Q: What does DD-RSH-CAM give for Cr on W's site in 2H-WS2 (space group P63/mmc) (remark: this method missed its lab check)?
A: The highest stable charge is 0.00 e.

Task: estimate the DD-RSH-CAM result for P on the Ge site in GeSi₃ (space group P4̄m2) (atomically ordered alloy) (remark: a further charge may be stable; this method missed its lab check).
Answer: highest stable charge 1 e and lowest stable charge 0.00 e

Q: What does DD-RSH-CAM give for La on Sn's site in α-SnO (space group P4/nmm) (remark: a further charge may be stable; this method missed its lab check)?
A: The highest stable charge is 1 e and the lowest stable charge is 0.00 e.

Task: estimate the DD-RSH-CAM result for a Cu interstitial in wurtzite beryllium monoxide (remark: a lower state may be missing; the carriers may be the host's own; a charge may not be stable; a further charge may be stable; this method missed its lab check).
Answer: highest stable charge 3 e

Q: What does HSE06 hybrid DFT give for Ca on the C site in beta-carborundum?
A: The highest stable charge is 4 e and the lowest stable charge is 0.00 e.

Q: What does r2SCAN with HSE06 band edges give for Au on the Al site in Al₇InN₈ (space group Cm) (chemically ordered alloy, 4b site, 4 N neighbors, mean bond length 1.90 Å) (remark: a charge may not be stable)?
A: The highest stable charge is 2 e.

Task: estimate the DD-RSH-CAM result for a F interstitial in indium monoarsenide (InAs) (remark: a lower state may be missing; a charge may not be stable; a further charge may be stable; this method missed its lab check).
Answer: highest stable charge 1 e and lowest stable charge -1 e

Task: estimate the DD-RSH-CAM result for Pb on the W site in 2H-tungsten(IV) selenide (remark: a charge may not be stable).
Answer: highest stable charge 1 e

Task: estimate the HSE06 hybrid DFT result for Co on Mo's site in 3R-MoS2 (space group R3m) (remark: this method missed its lab check).
Answer: highest stable charge 0.00 e and lowest stable charge -2 e

Q: What does r2SCAN+rVV10 with HSE06 band edges give for B on the Sb site in gallium(III) antimonide (GaSb) (remark: a further charge may be stable)?
A: The highest stable charge is 0.00 e and the lowest stable charge is -2 e.

Task: estimate the HSE06 hybrid DFT result for a W interstitial in gamma-indium(II) selenide (remark: a lower state may be missing; a further charge may be stable; this method missed its lab check).
Answer: highest stable charge 3 e

Task: estimate the HSE06 hybrid DFT result for a F interstitial in bixbyite yttrium sesquioxide (remark: a lower state may be missing; the guest may have taken a host atom's site; a further charge may be stable; this method missed its lab check).
Answer: highest stable charge 1 e